At the DFT (LDA) level, Pb3C2Ge (P3m1) (at 2 GPa) shows a density of states within about 0.4 eV of the Fermi level of 0.195 states/eV per atom.